[PBE] stishovite (silicon(IV) oxide), (001)-oriented surface, t_film = 8.1 Å: γ_surf = 2.45 J m-2; vs experimental value: SiO2 (phase not stated): mean surface energy 0.2577 J/m² (powder, filler surface in air, sum of dispersion and polar components, gravimetric wetting measurement)
[LDA] Ge2InSbSe5 in P3m1, No. 156, neutral Ge interstitial (Ge(i)), 36 atoms per supercell: maximum local spin moment = 0.000 μB
[r²SCAN+D3(BJ)] W2SSe3 in P3m1, No. 156, neutral vacancy on the W sublattice (VW) (next to 6 Se), 24 atoms per supercell (remark: doubtful: the moment doesn't fit the electron count, so bands are partly filled on this k-mesh): M_tot per cell = 0.750 μB, maximum local spin moment = 0.113 μB
[PBEsol] cubic diamond (carbon), (110)-oriented surface, 6.3 Å film with H-terminated surfaces (remark: doubtful: it includes the strain energy of another functional's geometry): surface energy γ relative to the bulk crystal and gas-phase H2 = -0.835 J m-2
[PBEsol] KNi2Se2 in I4/mmm, No. 139, neutral Ni on the Se site (NiSe), 25 atoms per supercell: DOS near E_F (about ±0.4 eV) = 1.041 states/eV per atom, near-E_F spin polarization = -1.10 %
[PBEsol] Zn3SSeTe in P3m1, Bi substituting for S (site 2 of 2), 1 in 6 (remark: doubtful: the moment doesn't fit the electron count, so bands are partly filled on this k-mesh): M_tot per cell = 0.508 μB, maximum local spin moment = 0.067 μB
[PBE] HfMoAs2 in Imm2, No. 44, neutral O at an interstitial site (O(i)), 36 atoms per supercell: DOS near E_F (about ±0.4 eV) = 0.279 states/eV per atom
[SevenNet-0 (machine-learned potential)] matlockite-type BaFBr in P4/nmm, neutral Br interstitial, 24-atom cell, from the pure elements (remark: doubtful): energy of formation = 1.47 eV
[PBEsol] Mo3SeS5, Br substituting for S (site 1 of 3) in a sheet, 20% Br (remark: doubtful): workfunction = 3.90 eV
[vdW-DF-C09] HfGa2 in I41/amd, No. 141: DOS near E_F (about ±0.4 eV) = 0.306 states/eV per atom
[PBE] CsK3Cl4 in R-3m: Θ_D (elastic) = 192.1 K
[PBE] VNbAs2Br2 in Cm, No. 8, nanosheet, 1-layer (remark: doubtful): workfunction = 4.09 eV
[PBE+D3(BJ)] HfSn2S5Se in P3m1, No. 156: unit cell dimension a = 3.673 Å, c lattice constant = 17.56 Å
[PBE] Li4Cl3Br in R-3m, No. 166: E_f = -1.78 eV/atom
[PBEsol] Mg6SiSnGe in Imm2, No. 44 (remark: doubtful: it includes the strain energy of another functional's geometry): E_f = -0.20 eV/atom
[PBE+D3(BJ)] bismuth tellurium chloride in P63mc, No. 186, nanosheet, thickness of 2 layers: mean NN distance = 2.967 Å, thickness t measured between outermost atomic centres = 9.697 Å, average interlayer distance d = 6.292 Å
[PBE] InGaPAs(11-20) slab in R3m, No. 160, t_film = 8.1 Å: calculated E_g (direct) = 1.330 eV
[PBE] AlB3N4(11-20) slab in P3m1, No. 156, t_film = 4.1 Å: γ_surf = 1.39 J m-2
[LDA] Zr4PtZn(100) slab in C2/m, No. 12, t_film = 21.7 Å (remark: doubtful: it includes the strain energy of another functional's geometry): γ_surf = 2.48 J m-2
[PBE] anatase-type ZrO2 in I41/amd, (001) surface, 8.1 Å film: VBM depth below vacuum = 5.95 eV
[PBEsol] FeB4 in Pnnm, C substituting for B (7-fold site), 12.5% C: DOS near E_F (about ±0.4 eV) = 0.475 states/eV per atom
[PBE] HfZrGeSiO8 in I-4, No. 82: ρ = 6.685 g cm⁻³, mean NN distance = 1.799 Å, unit cell dimension a = 4.831 Å, c lattice constant = 10.61 Å, average distance from Hf to its 8 nearest neighbors = 2.202 Å, average distance from Zr to its 8 nearest neighbors = 2.228 Å
[LDA] CuAu-ordered InAlAs2, neutral vacancy on the As sublattice (VAs), 32-atom supercell at +2% equibiaxial strain parallel to (001), pure elements as reservoirs: energy of formation = 3.28 eV
[optB88-vdW] InGaTe2 in R-3m, No. 166, Pb substitutional on In (PbIn), site fraction 1/7 (remark: doubtful: it includes the strain energy of another functional's geometry): ΔE_sub = 0.12 eV